Calculated properties

Calculations on AlB5N3As3 [Amm2] with OFR2 yield a density of states within about 0.4 eV of the Fermi energy of 0.208 states/eV per atom.
Calculations on Ta2Si2CGe3 [Cmm2] with r2SCAN+rVV10 yield a density of states within about 0.2 eV of the Fermi energy of 0.536 states/eV per atom.